Compound  Symmetry  Functional  Result
Co8RhS8  Fm-3m  DFT (r2SCAN)  3d orbital population per Co atom (occupied states) 7.9; DOS-weighted average of E − EF over occupied Co 3d states -2.13 eV; 4d orbital population per Rh atom (occupied states) 8.0; DOS-weighted average of E − EF over occupied Rh 4d states -3.23 eV; 3p orbital population per S atom (occupied states) 4.4; DOS-weighted average of E − EF over occupied S 3p states -5.65 eV
Pu-Au-Zn compound PuAu2Zn3  P6/mmm  DFT (r2SCAN)  3d orbital population per Zn atom (occupied states) 10; DOS-weighted average of E − EF over occupied Zn 3d states -7.66 eV
Cs3TiS3 (cesium titanium sulfide)  P21/c  r2SCAN+rVV10  5p orbital population per Cs atom (occupied states) 6.0; occupied Cs 5p band center relative to the valence band maximum -10.22 eV; 3d orbital population per Ti atom (occupied states) 2.8; occupied Ti 3d band center relative to the valence band maximum -2.73 eV; 3p orbital population per S atom (occupied states) 5.1; occupied S 3p band center relative to the valence band maximum -3.43 eV
Sr-Ag-Zn-Al compound SrAg2ZnAl  Imm2  DFT (r2SCAN)  4d orbital population per Ag atom (occupied states) 9.8; DOS-weighted average of E − EF over occupied Ag 4d states -5.13 eV; 3d orbital population per Zn atom (occupied states) 10; DOS-weighted average of E − EF over occupied Zn 3d states -7.48 eV; 3p orbital population per Al atom (occupied states) 3.0; DOS-weighted average of E − EF over occupied Al 3p states -2.33 eV
La-Rh-Ir-Pt compound La6RhIrPt2  R3  DFT (r2SCAN)  5d orbital population per La atom (occupied states) 2.0; DOS-weighted average of E − EF over occupied La 5d states -2.33 eV; 4f orbital population per La atom (occupied states) 0.2; DOS-weighted average of E − EF over occupied La 4f states -2.37 eV; 4d orbital population per Rh atom (occupied states) 8.4; DOS-weighted average of E − EF over occupied Rh 4d states -2.57 eV
BaHfSe3 (barium hafnium selenide)  P63/mmc  r2SCAN+rVV10  5p orbital population per Ba atom (occupied states) 6.0; DOS-weighted average of E − EF over occupied Ba 5p states -13.59 eV; 5d orbital population per Hf atom (occupied states) 2.8; 4p orbital population per Se atom (occupied states) 4.8; DOS-weighted average of E − EF over occupied Se 4p states -2.53 eV
Bi2InO4Br  P4/mmm  DFT (r2SCAN)  5p orbital population per In atom (occupied states) 0.7; occupied In 5p band center relative to the valence band maximum -3.61 eV; 2p orbital population per O atom (occupied states) 4.9; occupied O 2p band center relative to the valence band maximum -2.74 eV; 4p orbital population per Br atom (occupied states) 5.5; occupied Br 4p band center relative to the valence band maximum -1.85 eV
CdTi(PO4)2  C2/m  DFT (r2SCAN)  4d orbital population per Cd atom (occupied states) 9.9; occupied Cd 4d band center relative to the valence band maximum -6.34 eV; 3d orbital population per Ti atom (occupied states) 1.9; occupied Ti 3d band center relative to the valence band maximum -4.22 eV; 3p orbital population per P atom (occupied states) 1.0; occupied P 3p band center relative to the valence band maximum -5.31 eV
KNaLaTaO5  P4/nmm  DFT (r2SCAN)  3p orbital population per K atom (occupied states) 6.0; occupied K 3p band center relative to the valence band maximum -12.47 eV; 5d orbital population per La atom (occupied states) 1.1; occupied La 5d band center relative to the valence band maximum -2.32 eV; 4f orbital population per La atom (occupied states) 0.2; occupied La 4f band center relative to the valence band maximum -1.11 eV
La4GaGe2 (lanthanum gallium germanide)  I-42d  DFT (r2SCAN)  5d orbital population per La atom (occupied states) 2.0; DOS-weighted average of E − EF over occupied La 5d states -1.52 eV; 4f orbital population per La atom (occupied states) 0.1; DOS-weighted average of E − EF over occupied La 4f states -0.86 eV; 4s orbital population per Ga atom (occupied states) 1.2; DOS-weighted average of E − EF over occupied Ga 4s states -5.49 eV
K4HfSb2F14  P-1  DFT (r2SCAN)  3p orbital population per K atom (occupied states) 6.0; occupied K 3p band center relative to the valence band maximum -10.70 eV; 5d orbital population per Hf atom (occupied states) 1.5; occupied Hf 5d band center relative to the valence band maximum -3.95 eV; 5s orbital population per Sb atom (occupied states) 1.6; occupied Sb 5s band center relative to the valence band maximum -4.92 eV
Y-Mn-Co compound Y3MnCo8  R3m  DFT (r2SCAN)  4d orbital population per Y atom (occupied states) 2.5; DOS-weighted average of E − EF over occupied Y 4d states -2.55 eV; 3d orbital population per Mn atom (occupied states) 5.5; DOS-weighted average of E − EF over occupied Mn 3d states -2.93 eV; 3d orbital population per Co atom (occupied states) 7.8; DOS-weighted average of E − EF over occupied Co 3d states -2.46 eV
Zr-Ti-Mn compound ZrTi3Mn2  P4/mmm  DFT (r2SCAN)  4d orbital population per Zr atom (occupied states) 3.3; DOS-weighted average of E − EF over occupied Zr 4d states -1.33 eV; 3d orbital population per Ti atom (occupied states) 2.9; DOS-weighted average of E − EF over occupied Ti 3d states -1.64 eV; 3d orbital population per Mn atom (occupied states) 6.0; DOS-weighted average of E − EF over occupied Mn 3d states -1.61 eV
GdTl3  Pm-3m  DFT (r2SCAN)  6p orbital population per Tl atom (occupied states) 1.8; DOS-weighted average of E − EF over occupied Tl 6p states -2.80 eV
TlSeO3  P21/c  DFT (r2SCAN)  2p orbital population per O atom (occupied states) 4.9; occupied O 2p band center relative to the valence band maximum -2.98 eV
Ba3Pd2As2 (barium palladium arsenide)  Immm  r2SCAN+rVV10  5p orbital population per Ba atom (occupied states) 6.0; DOS-weighted average of E − EF over occupied Ba 5p states -13.88 eV; 4d orbital population per Pd atom (occupied states) 9.5; DOS-weighted average of E − EF over occupied Pd 4d states -2.87 eV; 4s orbital population per As atom (occupied states) 1.8; DOS-weighted average of E − EF over occupied As 4s states -10.41 eV